orthorhombic beryllium silicon nitride, (010) biaxial strain, ε_∥ = -1.5%, ε_⊥ = 0 by HSE06+BSE -> refractive index at 589 nm with excitons 2.139
Pd5AuSn3 in P63/mcm, no. 193, at p = 2.5 GPa by PET-OMat-S (machine-learned potential) -> volume 17.3 Å³ per atom